We ran HSE06+D3 on monoclinic C6H4BrNO3 (No. 14) (under 2 GPa pressure) and found that its theoretical energy band gap is 2.2 eV. We ran DFT-PBEsol on monoclinic Ru4NiAl5 (No. 12) (+1.5% uniaxial strain parallel to [010]) and found that its average volume per atom is 13 Å³ per atom. When C50H48N6Se2 (P-1) is calculated with rVV10 (remark: without LO-TO splitting), the highest-frequency Γ mode without LO–TO splitting is 3172 1/cm. When orthorhombic Ge3SeTe2 (No. 59) (+1.2% uniaxial strain parallel to [100]) is calculated with DFT (r2SCAN), the strain energy per atom is 0.741 meV/atom and the uniaxial stress σ (positive in tension) is 0.933 GPa. When rhombohedral Sc4RuNi2Zn (No. 166) is calculated with r²SCAN+rVV10, the average volume per atom is 16 Å³ per atom. When tetragonal Ni3Ag3Sn2 (No. 99) (biaxial ε_∥ = -2.4%, (001) plane) is calculated with PET-OMat-S (machine-learned potential) (remark: doubtful: it relaxed to a cell whose proportions differ from the given one's by over 8%), the average volume per atom is 16 Å³ per atom. When a sheet of PbI2 (in-plane strain: +0.5%, biaxial) is calculated with rSCAN, the hole effective mass (harmonic mean over directions) is 1.299 m_0, the strain energy per atom is 0.188 meV/atom and the mean in-plane 2D stress (positive = tensile) is 0.099 N/m. When K2TeBrCl5 (I4mm) (+2.4% uniaxial strain along [100], other dimensions held) is calculated with GW (G₀W₀@r²SCAN), the theoretical energy band gap is 4.0 eV.